DFT results

Crystal  Space group  Case  Theory  Result
TaMo3Se7Te  P1  -  r²SCAN+D3(BJ)  lattice parameter a 3.373 Å; unit-cell parameter b 5.841 Å; unit-cell edge length c 13.47 Å
ThBrCl  P21/m, monoclinic  2D form, 2 layers  r²SCAN+SOC  density of states N(E) averaged over approximately E_F ± 0.2 eV 0.422 states/eV per atom